Calculated properties

Crystal; Theory; Remark; Energy barrier for silver-vacancy migration parallel to [001] [eV]; Em(Ag_i) along [001], self-interstitial [eV]
Σ5 (210)[001] STGB self-diffusion in fcc Ag; DFT-r2SCAN; this method missed its lab check; 0.34; 0.22